{"compound": "CaF6Hf", "space_group": "No. 225", "method": "r2SCAN", "Pugh ratio (K/G)": 2.51, "longitudinal acoustic velocity [km/s]": 5.15, "transverse acoustic velocity [km/s]": 2.62, "Debye velocity [km/s]": 2.94, "Debye temp. [K]": 327, "κL,min [W m-1 K-1]": 0.81}
{"compound": "Ca5Po4Se", "space_group": "No. 71", "method": "r2SCAN+rVV10", "closest Ca–Se contact distance [Å]": 3.03, "closest Ca–Po contact distance [Å]": 3.18}
{"compound": "Sr3Sc2IrO9", "space_group": "P-3m1", "method": "r2SCAN", "average spin moment per Ir atom including induced moments [μB]": 2.82}
{"compound": "Ir4Rh3", "space_group": "No. 139", "method": "r2SCAN", "real part of the dielectric function at 633 nm": -30, "imaginary part of the relative permittivity at 633 nm": 39}